Calculated properties

Within r2SCAN, the (1 1 0) surface plane of olivine GeMn2S4 (terminated by 2 S, with GeS2 beneath, from the bulk band edges) is found to have an EA of 4.5 eV.